Simulation summary

compound; symmetry; case; theory; remark; result; lab value
InCoSc2; Cmmm; -; HSE06; doubtful: it relaxed to a cell whose proportions differ from the given one's by over 8%; magnetization M 0.32 μ_B/atom; -
Ga6Se5S; P3m1; [1-100] axis strained uniaxially by +0.8%; HSE06+D3(BJ); -; lowest q = 0 optical phonon frequency ν_opt (minus sign if imaginary) 19.08 cm^-1; -
NiCoLaP2; I-4m2; +1% biaxial strain parallel to (001); PBEsol+DMFT; -; "highest long-lived on-site d-electron moment in the paramagnetic (PM) phase 0.443 μ_B; maximum short-time (τ = 0) d-shell moment 1.441 μ_B; QP mass enhancement 1.439"; -
GaZnZr; C2/m; -; HSE06; -; volume 17.2 Å^3/atom; -
GaZnPdCa; R3m; -; PET-OMAD-S (machine-learned potential); -; lowest q = 0 optical phonon frequency ν_opt (minus sign if imaginary) 77.40 cm^-1; -
Ir3CoSb4S4; R3; -; SevenNet-0 (machine-learned potential); -; "Hill shear modulus 36.08 GPa; Young's modulus (Voigt–Reuss–Hill average) 98.23 GPa; elastic constant C11 169.6 GPa; elastic constant C12 97.22 GPa; elastic constant C13 93.77 GPa; elastic constant C33 156.6 GPa"; -
Ga4Zn2InMgBa2; C222; -; HSE06; -; lowest q = 0 optical phonon frequency ν_opt (minus sign if imaginary) 54.78 cm^-1; -
Zn2ZrSi; P4/mmm; -; HSE06; -; "elastic constant C13 63.57 GPa; elastic constant C33 180.8 GPa; elastic constant C44 75.79 GPa; ν_VRH 0.231; speed of sound (longitudinal, polycrystalline) 5.742 km s⁻¹; aggregate shear-wave velocity VS 3.395 km s⁻¹"; -
Li4CaN2; R-3m; -; HSE06; doubtful: it includes the strain energy of another functional's geometry; E_form -0.22 eV/atom; -
BiRbSTe; R3m; -; LDA; doubtful; hole eff. mass (directional harmonic avg.) 0.804 m_0; -
Ti2VSi3; Amm2; -; PBEsol; without LO-TO splitting; highest optical phonon frequency at Γ 411 cm^-1; -
Al4SeS5; Cm; -; LDA; doubtful: it includes the strain energy of another functional's geometry; E_form -1.13 eV/atom; -
YAg2Sr; Fm-3m; same cell size and shape as SrMg2Y; HSE06; -; calculated bandgap 0.00 eV; -
Ti3NbTa2C3; P3m1; same cell size and shape as Ta2NbMo3C3; PBEsol; -; calculated bandgap 0.00 eV; -
Ag3Ru5; Amm2; -; HSE06; -; volume 15.2 Å^3/atom; -
In4CdSb4S; R3m; -; r2SCAN; -; calculated bandgap 0.00 eV; -
Pb2Cu2ScCa; P-3m1; -; HSE06; -; D(E) averaged from about 0.2 eV below to about 0.2 eV above EF 0.345 states/eV per atom; -
ZnPt2TiLa; I-4m2; +2.25% biaxial strain parallel to (100); r²SCAN+SOC; -; D(E) averaged from about 0.2 eV below to about 0.2 eV above EF 0.888 states/eV per atom; -
chalcopyrite silver aluminium telluride; -; -; LDA; -; calculated bandgap 1.11 eV; band gap = 2.27 eV (chalcopyrite, direct)
Sn3SbO4F3; R3; -; HSE06; -; calculated bandgap 3.51 eV; -
GaHf2C; P6_3/mmc; -; mBEEF; -; D(E) averaged from about 0.2 eV below to about 0.2 eV above EF 0.270 states/eV per atom; -
AlCoRuMn; F-43m; -; HSE06; doubtful; "speed of sound (longitudinal, polycrystalline) 5.526 km s⁻¹; aggregate shear-wave velocity VS 3.102 km s⁻¹; θD from the mean sound velocity 430.8 K"; -
LaCu4In; F-43m; -; PBEsol; -; E_form -0.22 eV/atom; -
ZnCuPtSr; R3m; [1-100] axis strained uniaxially by +2.4%; r²SCAN+SOC; -; "D(E) averaged from about 0.2 eV below to about 0.2 eV above EF 0.375 states/eV per atom; avg. Fermi velocity vF 6.255 10⁵ m/s"; -